(H3O)Br·H2O in P2_1/c, no. 14 by r2SCAN with spin–orbit coupling -> spin-orbit-induced spin splitting in the valence band 0.00 meV, spin-splitting parameter α of the valence band 0.00 eV Å, magnitude of the conduction-band spin splitting 0.00 meV, conduction-band spin-splitting coefficient α 0.00 eV Å
pyrochlore gadolinium zirconate by r2SCAN -> avg. Bader charge (Gd) 2.21 e, avg. Bader charge (Zr) 2.68 e, avg. Bader charge (O) -1.40 e